SnTi3NiMgO10 (P-1, triclinic) by DFT-HSE06 => E_f -2.63 eV atom⁻¹
InLaAs (P4/nmm, tetragonal) by r2SCAN+rVV10 => E_f -1.17 eV atom⁻¹
silver iodide-IV by HSE06+D3 => E_f -0.28 eV atom⁻¹ [experiment: AgI (phase not stated): formation enthalpy = -61.84 kJ/mol (298 K)]
Th3As5S (C2/m) by DFT-r2SCAN => E_f -1.43 eV atom⁻¹
gamma-yttrium disilicate by DFT-r2SCAN => E_f -3.50 eV atom⁻¹
Sc2Te3 (scandium(III) telluride) (Immm, orthorhombic) by r2SCAN+rVV10 => E_f -1.41 eV atom⁻¹
RbNaIn2F6 (Pc) by r2SCAN+rVV10 => E_f -2.76 eV atom⁻¹
Cd2MgCaS4 (Pc, monoclinic) by DFT-HSE06 => E_f -1.29 eV atom⁻¹
BiAl2Pd2Ir (P4/nmm, tetragonal) by DFT-r2SCAN => E_f -0.73 eV atom⁻¹
BeB12H12 (C2/m, monoclinic) by HSEsol => E_f -0.21 eV atom⁻¹
Sc2BaTeSe2S (Cmcm, orthorhombic) by DFT-r2SCAN => E_f -2.04 eV atom⁻¹
Cu5NiCa6As6 (P-62m, hexagonal) by DFT-HSE06 => E_f -0.87 eV atom⁻¹
La4Ti26N39 (P-1) by DFT-r2SCAN => E_f -1.66 eV atom⁻¹
Cu4BiNa2O8 (P2_1/m, monoclinic) by DFT-r2SCAN => E_f -0.99 eV atom⁻¹
Ba23HfN8F24 (Cm) by r2SCANh => E_f -2.91 eV atom⁻¹
Cu3VO4 (copper(I) vanadate) (P-43n, cubic) by DFT-r2SCAN => E_f -1.29 eV atom⁻¹